Computed values

formula  space group  case  theory  remark  result
4H-SiC  -  Sc-Sc pair (Sc_Si–Sc_Si), both on k sites of Si, spin moment 1 μB in charge state -1 and 0 μB in charge state -2  HSE06  the pair isn't bound at some charges; such energies were too low in their lab check  photon energy of vertical emission on electron capture at charge -1, if radiative 1.84 eV; vertical absorption energy for exciting an electron from the defect at charge -2 to the conduction band 2.55 eV; classical (Franck-Condon) emission energy for radiative hole capture at charge -2 0.60 eV; vertical photoionisation energy for hole release from charge state -1 1.30 eV
alpha-quartz SiO2  P3221  C on O's site next to F on O's site, net spin 0 μB at charge +3 and 1 μB at charge +2  HSE06  one charge is never the lowest (negative U); the pair isn't bound at some charges; an unsure charge correction; such energies were too low in their lab check  photon energy of vertical emission on electron capture at charge +3, if radiative 5.00 eV; vertical photoionisation energy for hole release from charge state +3 2.82 eV